Calculated properties

We ran ωB97M-V//r2SCAN+rVV10 with a CCSD(T) cluster correction on the etch step (*O)2SiF2 + Cl(g) → (*O)SiClF2 + *O• (Cl• breaking the Si-O back bond, from the Si side; once the site has reacted with 1 HF) on a-SiO2 with 4.1 F/nm² (initial bond lengths at one Si site: Si–F 1.56 and 1.57 Å, Si–O 1.60 and 1.60 Å, cell area 1.45 nm²) (remark: this method missed its lab check on barriers; one patch of a glass that a learned potential made; one site of one small amorphous model; semilocal DFT tends to lower or remove radicals' barriers; the surface is metastable, as it has a lower form; without the halogen atom's spin-orbit coupling) and found that its energy of the TS referenced to the separated reactants is 1.51 eV.
When the etch step (*Si)GeI3 + HCl(g) → *SiH + GeI3Cl(g) (HCl breaking the last Ge-Si back bond) on Si(111):H with one H per top Si (cell area 1.15 nm²) is calculated with RPBE//r2SCAN+rVV10 (remark: r2SCAN+rVV10 missed its lab check on barriers; a lower path may exist), the activation barrier relative to the adsorbed state is 2.35 eV, the energy of the TS referenced to the separated reactants is 2.40 eV, the transition-state energy relative to the adsorbed products is 2.90 eV and the Ea,overall (largest rise from any state to a later one, incl. desorption) is 2.40 eV.
When an O atom (neighbours Ga at 1.82 Å (which has 4 O), Zn at 1.95 Å (4 O), In at 2.02 Å (6 O), In at 2.61 Å (6 O); 3.82 Å from the defect) at an O vacancy (charge +2; the missing O was bonded to 1 In, 1 Ga and 1 Zn; nearest metals Zn at 2.3 Å, In at 3.3 Å, Ga at 3.3 Å and In at 3.6 Å) in reduced-density amorphous InGaZnO4 (ρ = 4.75 g cm⁻³) is calculated with r²SCAN (remark: such values missed their lab check; a learned potential made the glass; the sign means little, as η is near 1), the ¹⁷O quadrupole coupling constant (C_Q) is 3.88 MHz and the electric field gradient asymmetry parameter is 0.94.
We ran transition-state theory on optB88-vdW//r2SCAN+rVV10 on MoOF4 adsorbed on a-HfO2 with an OH site density of 6.7 sites/nm² (supercell area 1.19 nm², p_gas = 10 Pa) (remark: not checked against measurements; includes a rearrangement of the surface; one patch of a glass that a learned potential made; the adsorbed molecule has a nearly broken bond) and found that its log10 of the equilibrium site occupancy (fraction of sites) by the intact molecule at 250 °C, neglecting reactions is 0.0.
When the surface reaction CH2C(CH)O* + O* ⟶ CH2C(C)O* + OH* on the Rh(111) slab is calculated with rev-vdW-DF2, the transition-state C–H bond length for the bond being broken is 1.42 Å, the dTS(H-O), forming bond is 1.26 Å, the abs(ν_imag) at the TS, rigid slab is 1685 cm⁻¹, the q_ads(TS), net Bader charge is -1.20 e and the ZPE difference between transition state and initial state is -0.15 eV.
We ran HSE06-D3(BJ)//r2SCAN+rVV10 on the reaction CF3COOH → C2O2F3* + H* on amorphous Al2O3 with 7.2 OH per nm² (1.11 nm² cell) (remark: not checked against measurements; one patch of a glass that a learned potential made; the slab has a lower form) and found that its reaction energy with the products still adsorbed and the surface annealed, referenced to the separated reactants is -1.75 eV.
When the reaction Ru(acac)2(CO)* → Ru(acac)(CO)* + acac* on Ru(0001) (acac: acetylacetonate) is calculated with r2SCAN+rVV10//rev-vdW-DF2 (remark: this method puts whole depositions too far uphill), the reaction energy relative to isolated adsorbed species, without coadsorbate interactions is 0.02 eV.
We ran PBEsol + dilute-defect thermodynamics on CoSi in P2_13, no. 198 (off-stoichiometric, +0.2 at.% Si) (remark: the same calculation in r2SCAN missed its lab check on diffusion in compounds; a lower path may exist) and found that its Q_eff for diffusion via divacancies at 300 °C, E_f + Em is 4.39 eV.